Computed values

FeCo4Ni [P3m1] by r²SCAN → electronic density of states near the Fermi level (within about 0.2 eV) 0.645 states/eV per atom, spin polarisation of the electronic states near the Fermi level -60.66 %, largest local spin magnetic moment μ_spin 2.703 μB